## δ-WN [No. 187], aluminum on the tungsten site (Al$_{\mathrm{W}}$), 1 of 18 replaced
r2SCAN meta-GGA results
substitutional energy: -1.99 eV

## Rb2KCoH6 [Fm-3m], Cs substituting for Rb, 1 in 8
HSE06 hybrid DFT results
remark: doubtful: it includes the strain energy of another functional's geometry
substitutional energy: 0.11 eV